Simulation summary

compound  space group  system  theory  remark  result
a-InGaZnO₄ (low density, 4.75 g/cc)  -  In atom (with a share of the trapped electrons; neighbours O at 2.11, 2.15, 2.15 and 2.17 Å; nearest metal Ga at 3.03 Å; 2.01 Å from the defect) at an O vacancy (charge 0; the missing O was bonded to 2 In and 1 Ga; nearest metals Ga at 1.4 Å, In at 2.0 Å, In at 2.0 Å, Ga at 3.1 Å and Zn at 3.1 Å)  r²SCAN ΔSCF  not checked against measurements; a learned potential made the glass  ΔEB(In 3d) with respect to the pristine-film In average -0.60 eV
α-cristobalite SiO₂(101) with single silanols (one OH per surface Si) at 4.9 per nm²  -  reaction O-Ni(iPr-amd)* + N2H4 → O-Ni(NHNH2)* + HiPr-amd (co-reactant's ligand exchange; following O-H* + Ni(iPr-amd)2 → O-Ni(iPr-amd)* + HiPr-amd; the grafted Ni is bonded to one O and one OH of the surface; iPr-amd = N,N'-diisopropylacetamidinato), periodic surface cell, 1.63 nm²  r²SCAN+rVV10  the reference surface isn't in its lowest form; the reference surface relaxed to a lower form; the surface rearranged as it relaxed  ZPE(TS) − ZPE(adsorbed state) -0.14 eV; ZPE contribution to the saddle-point energy relative to the separated reactants -0.02 eV; ZPE(adsorbed state before reaction) − ZPE(separated reactants) 0.12 eV; ΔZPE of reaction (separated reactants → separated products) 0.04 eV
wurtzite zinc monoxide  P6₃mc, no. 186  Na–Si complex (NaZn–SiZn), charge +1, C1 symmetry, local vibrational mode: the 3rd highest of 4  DFT (r2SCAN)  -  kinetic energy distribution (KED) fraction for the Si atom in the defect 0.44; KE(O)/KE(mode) for O at 1.67 Å from defect Si (maximum over 3 such atoms) 0.30; fractional contribution to the mode's kinetic energy from the 2nd largest contributor of 3 oxygen atoms 1.67 Å from the defect's silicon 0.19; proportion of the vibrational mode's kinetic energy carried by an O neighbour 1.67 Å away from the Si of the defect (3rd greatest share of 3 such neighbours) 0.04; angle between the c axis and the displacement of the defect Si atom 25 °
Si(100)-(2×1), with one F on each dimer atom  -  one impact of a neutral 25 eV Cl atom, incident along the normal, on a line that passes 1.31 Å from Si 2.5 Å below the top and 0.63 Å from Si 3.9 Å below the top, slab at 0 K, depths below the host's highest atom, negative above it  r²SCAN molecular dynamics  one trajectory, not a mean  instantaneous separation r between the projectile and its nearest neighbour at 33.2 fs 2.68 Å; instantaneous separation r between the projectile and its nearest neighbour at 38.6 fs 2.38 Å; instantaneous separation r between the projectile and its nearest neighbour at 62.6 fs 1.59 Å; instantaneous separation r between the projectile and its nearest neighbour at 125.6 fs 2.41 Å; instantaneous separation r between the projectile and its nearest neighbour at 237.1 fs 2.41 Å; instantaneous separation r between the projectile and its nearest neighbour at 343.9 fs 2.21 Å
reaction Mo((CH3)3CN)2(N(CH3)2)2* → Mo((CH3)3CN)2(CH3NCH2)(N(CH3)2)* + H* on Si-terminated tetragonal MoSi2(112) precovered with 19.4 Mo per nm²  -  cell cross-section 1.65 nm^2  RPBE//rev-vdW-DF2  only an estimate, as no saddle converged  transition-state energy referenced to the vapour-phase reactant -1.40 eV
reaction WO₂Cl₂* → WO₂Cl* + Cl* on Si-terminated tetragonal WSi₂(112) precovered with 4.0 N(CH₃)₂ per nm²  -  cell cross-section 1.24 nm^2  harmonic transition-state theory on RPBE//rev-vdW-DF2  the saddle has no imaginary mode on a rigid slab; the surface itself rearranges; the layer rearranges into a higher form than its reference, and a lower one may exist; any barrier to entering the layer is left out; may be too fast, as any rise to the separated fragments isn't counted  log10 of the reactive sticking coefficient at 300 °C, neglecting site blocking by the layer -24.1
complex formation step C₃H₄N₂ + [Au(C₃H₄N₂)(H₂O)₃]³⁺ ⇌ [Au(C₃H₄N₂)₂(H₂O)₂]³⁺ + H₂O in aqueous medium  -  ligand, in any protonation state: imidazole  ωB97M-V/SMD//B3LYP-D4 with 12 explicit outer waters plus a DLPNO-CCSD(T) correction found without them  the same calculation in ωB97M-V/SMD missed its lab check; the method's mean absolute error on like measurements is 2.3 log units  binding constant expressed as log10 K at 25 °C 13.0
amorphous Si2N2O with 1.7 NH2, 3.4 OH and 3.4 NH per nm²  -  C atom (bonded to O and 2 C, and to N of the surface) of intact adsorbed hexafluoroacetylacetone (enol), coverage 0.85 per nm²  PBEsol ΔSCF on r²SCAN+rVV10 geometries  its lab check passed, but had no case like this; one small patch, and a learned potential made the glass; the surface is metastable, as it has a lower form; at best metastable, as a reacted form is lower  C 1s core-level binding energy (CLBE, from the surface's pre-adsorption vacuum level, aligned to one measured peak) 293.43 eV